Calculated properties

Task: estimate the DFT-r2SCAN result for KMnRhS3 in R3m.
Answer: magnetisation with spins free to turn 0.00 T and net moment per magnetic atom with spins free to turn 0.00 μB

Task: estimate the r2SCAN+U result for NdCu3FeTi3O12 in R-3, No. 148 (remark: 4f moments left out).
Answer: magnetisation with spins free to turn 0.11 T and net moment per magnetic atom with spins free to turn 0.50 μB

Task: estimate the DFT-r2SCAN result for MnTiN$_{2}$ in #156.
Answer: magnetisation with spins free to turn 0.00 T and lead of the lowest order, collinear or not, over parallel spins 527 meV per magnetic atom

Task: estimate the DFT (LDA) result for BaMnGa in #129.
Answer: magnetisation with spins free to turn 0.00 T and lead of the lowest order, collinear or not, over parallel spins 33 meV per magnetic atom

Task: estimate the DFT-r2SCAN result for Fe$_{3}$NiSb$_{4}$ in #194.
Answer: magnetisation with spins free to turn 0.00 T and lead of the lowest order, collinear or not, over parallel spins 90 meV per magnetic atom

Task: estimate the r2SCAN+U result for ZnFeInO$_{4}$ in #160.
Answer: magnetisation with spins free to turn 0.00 T and net moment per magnetic atom with spins free to turn 0.00 μB

Task: estimate the DFT-r2SCAN result for Mn$_{3}$B in #182.
Answer: magnetisation with spins free to turn 0.00 T and lead of the lowest order, collinear or not, over parallel spins 134 meV per magnetic atom

Task: estimate the r2SCAN+U result for Zn$_{2}$FeInO$_{5}$ in #194.
Answer: magnetisation with spins free to turn 0.00 T and net moment per magnetic atom with spins free to turn 0.00 μB